Simulation summary

compound & case & functional & remark & energy of the heaped or upright form less the flat-lying form [eV] \\
\hline
GaAs(110)-supported Cu_2 cluster (bare support) & unreacted with the surface & r²SCAN+rVV10 & this method missed its lab check; an atom lies within the surface & 0.87 \\
a 6-atom Ta cluster on hydroxylated α-Al2O3(0001), with 15.3 bridging OH per nm² & unreacted with the surface & r²SCAN+rVV10 & this method missed its lab check; may include a change of the surface itself; rests on an intact structure that is metastable against reacting with the surface; the flat form isn't level & -3.69 \\
adsorbed cobalt cluster of 2 atoms on graphene & unreacted with the surface & PBEsol & the same calculation in r2SCAN+rVV10 missed its lab check & -0.57 \\
nickel cluster (n = 5) on a bare monoclinic-phase HfO$_{2}$($\bar{1}$11) substrate & unreacted with the surface & rev-vdW-DF2 & the same calculation in r2SCAN+rVV10 missed its lab check & -0.68 \\
supported Mo_3 cluster on the θ-TaN(0001) surface with a complete NH layer in the next N positions & unreacted with the surface & RPBE & the same calculation in r2SCAN+rVV10 missed its lab check; rests on an intact structure that is metastable against reacting with the surface; an idealized termination & -2.26 \\
Sb_4 cluster on 1L-WSe$_{2}$ & unreacted with the surface & r²SCAN+rVV10 & this method missed its lab check & -1.63 \\
4-atom Al cluster on the TiN(111) surface terminated with a monolayer of O substituting for the next N layer & unreacted with the surface & RPBE & the same calculation in r2SCAN+rVV10 missed its lab check; a larger cell may hold a lower, longer shape; an idealized termination & -0.44 \\
GaN(10$\bar{1}$0)-supported Co_5 cluster (bare support) & unreacted with the surface & rev-vdW-DF2 & the same calculation in r2SCAN+rVV10 missed its lab check; its magnetic state differs between methods & 0.51 \\
Rh3/Ru(0001) & unreacted with the surface & r²SCAN+rVV10 & this method missed its lab check & 2.39 \\
clean W-terminated WC(0001) surface with an adsorbed Pd_6 cluster & unreacted with the surface & RPBE & the same calculation in r2SCAN+rVV10 missed its lab check; a larger cell may hold a lower, longer shape & 1.64 \\
RuAl(110)-supported Rh_3 cluster (bare support) & unreacted with the surface & PBEsol & the same calculation in r2SCAN+rVV10 missed its lab check; the heaped form may be barely stable, or a saddle & 2.48 \\
a 5-atom Bi cluster on Si(100)-(2×1), with one H on each dimer atom & unreacted with the surface & r²SCAN+rVV10 & this method missed its lab check; the flat form isn't level & -1.07 \\
Ir_6 cluster on 1L-MoTe$_{2}$ & unreacted with the surface & rev-vdW-DF2 & the same calculation in r2SCAN+rVV10 missed its lab check; rests on an intact structure that is metastable against reacting with the surface; the flat form isn't level & -1.16 \\
adsorbed W2 cluster on the basal plane of monolayer 1T-PtSe$_{2}$ & unreacted with the surface & r²SCAN+rVV10 & this method missed its lab check; rests on an intact structure that is metastable against reacting with the surface; the flat form isn't level & 0.50 \\
Sb6/Mo(110) & unreacted with the surface & r²SCAN+rVV10 & this method missed its lab check & 4.39 \\
Mo_5 supported on β-Si$_{3}$N$_{4}$ (10$\bar{1}$0) with 4.5 NH$_{2}$ per nm² and 4.5 NH per nm² & unreacted with the surface & rev-vdW-DF2 & the same calculation in r2SCAN+rVV10 missed its lab check; the flat form isn't level & -2.16 \\